HSE gives Si substituting for Se in free-standing monolayer 2H-WSe2 (remark: such sites, shapes and spins missed their lab check) a total spin magnetisation (q = 0) of 0.0 μB, a distance from Si to the nearest W atom, charge state q = 0 of 2.38 Å, a Bader charge of the Si atom in charge state 0 of 0.40 e, a total spin magnetisation (q = -1) of 1 μB, a distance from Si to the nearest W atom, charge state q = -1 of 2.46 Å and a Bader charge of the Si atom in charge state -1 of 0.15 e.
HSE predicts that a V_O–2H complex near the a-SiO2/a-InGaZnO4 interface in model 2 (d_int = 5.7 Å (in a-SiO2, from interface #1)) (remark: one site in one model) has a net spin moment of the cell at charge 0 of 0.00 μB.
HSE gives interstitial H near the interface of orthorhombic Hf0.5Zr0.5O2(100) on amorphous SiO2 (4.0 Å into the orthorhombic Hf0.5Zr0.5O2 from interface 2, bonded to 1 O at charge +1, bonded to 2 Hf + 1 Zr at charge -1) (remark: one site in one model) a net spin moment of the cell at charge -1 of 0.00 μB, a length of the shortest bond formed by the H atom, with Zr, charge state -1 of 1.985 Å and an atomic charge of H in the intrinsic atomic orbital basis, charge state -1 of -0.24 e.
HSE predicts that the •Ga≡N3 defect near the interface of SiO2 on polar-face Al0.25Ga0.75N (0.5 Å from interface 1 on the Al0.25Ga0.75N side, metal-face Al0.25Ga0.75N(0001) in contact with SiO2) (remark: one site in one model) has a net spin moment of the cell at charge -1 of 0.00 μB, a length of the shortest bond formed by the Ga atom, with N, charge state -1 of 2.175 Å and an atomic charge of Ga in the intrinsic atomic orbital basis, charge state -1 of 0.35 e.